{"formula": "GdBe4B", "sg": "P6/mmm", "xc": "r2SCAN", "incompressibility [GPa]": 110}
{"formula": "YRhIr2B2", "sg": "Cmmm", "xc": "r2SCAN", "incompressibility [GPa]": 249}
{"formula": "EuRh4SbAs2", "sg": "P4/mmm", "xc": "r2SCAN", "incompressibility [GPa]": 107}
{"formula": "TiTaRu2 intermetallic", "sg": "Fm-3m", "xc": "PBE", "incompressibility [GPa]": 235}